Simulation summary

Crystal; Symmetry; Case; Method; Remark; Result
L12 PtAu3; -; -; DFT (PBE); doubtful; DOS within ~0.2 eV of EF 0.420 states/eV per atom
HfNb2N3; P-3m1; -; DFT (PBEsol); -; DOS within ~0.2 eV of EF 0.434 states/eV per atom
TaVO4; Cmmm; -; DFT (PBE); -; "DOS within ~0.2 eV of EF 0.516 states/eV per atom; electron spin polarization in an energy window around EF 94.57 %"
MgCu2-type ZrW2; -; -; DFT (LDA); -; DOS within ~0.2 eV of EF 0.482 states/eV per atom
Co9Cu; Amm2; -; DFT (PBE); -; "DOS within ~0.2 eV of EF 0.790 states/eV per atom; electron spin polarization in an energy window around EF -59.10 %; maximum atom-resolved spin moment 1.691 Bohr magnetons"
CsTiBr3; P63/mmc; +1% biaxial strain in the (0001) plane; PW91; -; "DOS within ~0.2 eV of EF 0.560 states/eV per atom; electron spin polarization in an energy window around EF 80.85 %"
Hf6CN3; Pm; -0.75% (100) biaxial strain; DFT (PBEsol); -; "DOS within ~0.2 eV of EF 0.512 states/eV per atom; strain-induced change in total energy 2.584 meV atom⁻¹; mean in-plane stress σ∥ (positive = tensile) -3.944 GPa"
Ru2AsS; Pmm2; -; DFT (PBEsol); -; "DOS within ~0.2 eV of EF 0.512 states/eV per atom; avg. Fermi velocity vF 3.587 10⁵ m/s"
GeSn2C2; Imm2; -; DFT (LDA); doubtful: the average over energy may be far from the value at the Fermi level itself, and can even change the other way; DOS within ~0.2 eV of EF 0.306 states/eV per atom
YNi2Si2; I4/mmm; -; DFT (PBEsol); -; "DOS within ~0.2 eV of EF 0.610 states/eV per atom; isotropically averaged Drude plasma energy 5.072 eV; basal-plane Drude plasma energy ħω_p 4.555 eV; Drude plasma energy ħω_p along the c axis 5.974 eV; direction-averaged ρλ 9.675 10⁻¹⁶ Ω m²; ρλ figure of merit for basal-plane transport 11.27 10⁻¹⁶ Ω m²"
Ta2NbRu3; P4/mmm; -; PW91; -; DOS within ~0.2 eV of EF 0.758 states/eV per atom
MnFeCo2; P2/m; +2.4% biaxial strain in the (010) plane, other dimensions held; DFT (PBEsol); doubtful; "DOS within ~0.2 eV of EF 1.096 states/eV per atom; strain-induced change in total energy 15.23 meV atom⁻¹"
MoTe2; -; sheet, +1.5% biaxial strain in its plane; BLYP; -; "DOS within ~0.2 eV of EF 0.211 states/eV per atom; strain-induced change in total energy 4.741 meV atom⁻¹; average in-plane stress (tensile positive) 1.382 N/m"
InCuH2O2; P-4m2; at 8 GPa; BLYP; -; DOS within ~0.2 eV of EF 0.104 states/eV per atom
ordered Ba0.5Sr0.5RuO3; Imm2; +2% (001) biaxial strain; DFT (r2SCAN); -; "DOS within ~0.2 eV of EF 0.224 states/eV per atom; electron spin polarization in an energy window around EF -91.44 %; maximum atom-resolved spin moment 1.091 Bohr magnetons"
CdCuO2; P3m1; uniaxial [0001] strain of +2.4%, laterally clamped; DFT (PBEsol); doubtful; "DOS within ~0.2 eV of EF 0.636 states/eV per atom; maximum atom-resolved spin moment 0.481 Bohr magnetons; strain-induced change in total energy 4.256 meV atom⁻¹"
cubic perovskite SrNbO3; Pm-3m; -; SCAN; doubtful; DOS within ~0.2 eV of EF 0.234 states/eV per atom
VPtTe4; P2/m; under 2 GPa pressure; DFT (PBE); -; "DOS within ~0.2 eV of EF 0.581 states/eV per atom; electron spin polarization in an energy window around EF 47.25 %; maximum atom-resolved spin moment 1.859 Bohr magnetons"
IrPtGeSi; P21/m; -3% uniaxial deformation along [010]; RPBE; -; DOS within ~0.2 eV of EF 0.170 states/eV per atom
SrZn2Sb2; P-3m1; at 6 GPa; DFT (PBEsol); doubtful; DOS within ~0.2 eV of EF 0.043 states/eV per atom
ScTl2P2As; P-6m2; -; PBE+D3(BJ); -; DOS within ~0.2 eV of EF 0.281 states/eV per atom
Ta2NbC3; I4/mmm; applied [100]–[001] shear of +1.5%; DFT (LDA); -; DOS within ~0.2 eV of EF 0.289 states/eV per atom
WVSe3Te; -; two-dimensional crystal; DFT (PBE); -; "DOS within ~0.2 eV of EF 0.438 states/eV per atom; electron spin polarization in an energy window around EF -16.14 %; maximum atom-resolved spin moment 0.669 Bohr magnetons"
PbZnTe2; R-3m; under 3 GPa pressure; DFT (PBEsol); -; "DOS within ~0.2 eV of EF 0.231 states/eV per atom; avg. Fermi velocity vF 6.739 10⁵ m/s"